{"formula": "thiophene adsorbed on Si(100)-(2×1), with one Cl on each dimer atom", "case": "molecular adsorption, coverage 0.85 nm⁻²", "xc": "r2SCAN+rVV10", "remark": "not checked against measurements", "ΔE_ads (negative means binding) [eV]": -0.28}
{"formula": "XeF2 adsorbed on the α-quartz SiO2 (0001) surface (9.7 geminal silanols nm⁻²)", "case": "molecular adsorption, coverage 0.70 nm⁻²", "xc": "rev-vdW-DF2//r2SCAN+rVV10", "remark": "the same calculation in r2SCAN+rVV10 missed its lab check", "ΔE_ads (negative means binding) [eV]": -0.27}
{"formula": "acetic acid adsorbed on amorphous HfO2 with 6.7 F per nm²", "case": "molecular adsorption, coverage 0.84 nm⁻²", "xc": "RPA+rSE@PBEsol//r2SCAN+rVV10", "remark": "not checked against measurements; one small patch, and a learned potential made the glass; the surface is metastable, as it has a lower form; at best metastable, as a reacted form is lower in r2SCAN+rVV10; a bond of the surface opens", "ΔE_ads (negative means binding) [eV]": -1.53}
{"formula": "SiH2Cl2 adsorbate on a hydroxylated α-Al2O3(0001) surface with a bridging OH coverage of 15.3 per nm²", "case": "molecular adsorption, coverage 0.73 nm⁻²", "xc": "RPBE-D3//r2SCAN+rVV10", "remark": "not checked against measurements; a bond of the surface opens", "ΔE_ads (negative means binding) [eV]": -0.51}
{"formula": "MoCp(CO)2(NO) adsorbed on Mo(110) precovered with 11.4 H per nm²", "case": "1.75 nm² cell", "xc": "RPBE//rev-vdW-DF2", "remark": "the same calculation in rev-vdW-DF2 missed its lab check on clean surfaces; an adsorbed state may be short-lived", "binding energy to the surface (negative if bound) [eV]": -2.59}
{"formula": "HBr adsorbed on a β-Si3N4(0001) surface terminated with 6.0 OH nm⁻² and 6.0 NH nm⁻²", "case": "molecular adsorption, coverage 0.67 nm⁻²", "xc": "RPBE-D3//r2SCAN+rVV10", "remark": "not checked against measurements; the surface is metastable, as it has a lower form", "ΔE_ads (negative means binding) [eV]": -0.26}
{"formula": "CH3C(CH3)C(CH3)CH3_ads on ruthenium (0001)", "xc": "RPBE//rev-vdW-DF2", "remark": "the same calculation in rev-vdW-DF2 missed its lab check", "binding energy to the surface (negative if bound) [eV]": 0.68, "formation energy relative to CH4(g) and H2(g) [eV]": 5.91}
{"formula": "HF adsorption complex on Si0.5Ge0.5(100)-(2x1) at an hydrogen coverage of one atom per dimer atom", "case": "molecular adsorption, coverage 0.82 nm⁻²", "xc": "RPA+rSE@PBEsol//r2SCAN+rVV10", "remark": "not checked against measurements; probably bound too strongly, as single excitations are large; one random arrangement of the alloy", "ΔE_ads (negative means binding) [eV]": -0.21}